DFT results

- orthorhombic Li₂Rb₃I₅(0 1 0) slab (Immm), film 6.1 angstroms in thickness: HSE06 hybrid DFT average nearest-neighbour interatomic distance 3.178 angstrom, vertical distance between the film's topmost and bottommost nuclei 3.459 angstrom, minimum nearest-neighbour distance 2.774 angstrom
- Rh2AsSb (P21/c), (001) surface, 11.5 Å film: r2SCAN+SOC work function Φ 4.79 eV
- monoclinic Pt₂RbSe₂S (C2/m): r2SCAN meta-GGA V/N 26.1 Å³ per atom
- orthorhombic GeSiCSn (I2₁2₁2₁), point defect Ge(Sn)⁰, supercell of 32 atoms: HSE06 hybrid DFT computed width of the largest electronic gap close to E_F 1.008 eV, computed HOMO-LUMO energy gap ΔE_HL 1.008 eV
- tetragonal CrTi₄Ge₃ (I4/mcm): DFT (PBEsol) bulk modulus B 160 GPa
- orthorhombic WDyB₄ (Pbam): DFT (PBEsol) density of states within about 0.4 eV of the Fermi energy 0.862 states/eV per atom, DOS spin polarization near E_F -80.27 %, maximum local spin moment 4.815 μ_B
- monoclinic Ni₃Mg₂O₈ (C2/m), point defect S(O) (next to 1 Mg and 2 Ni), substituted fraction x = 1/16: r2SCAN+rVV10 computed HOMO-LUMO energy gap ΔE_HL 0.000 eV
- RhPt8Al2 (C2/m), (001) surface, 11.8 Å film: r2SCAN meta-GGA work function Φ 4.81 eV
- RaMgSbH (P3m1): HSE06 hybrid DFT electron band mass 0.26 m0
- orthorhombic Fe₃B₄ (Immm), point defect S(B) (9-fold site), substituted fraction x = 1/20: r2SCAN+rVV10 (remark: doubtful: it includes the strain energy of another functional's geometry) ΔE_sub 3.02 eV
- tetragonal Cu₂AgMg (I4/mmm): r2SCAN+SOC density of states within about 0.2 eV of the Fermi energy 0.285 states/eV per atom, average electron speed at the Fermi level 11.84 10⁵ m/s
- orthorhombic Hg₃Cd₂S₃Se₂ (Imm2): Stillinger-Weber (force field) minimum optical phonon frequency ω_min at the Γ point (imaginary modes negative) 43.69 cm⁻¹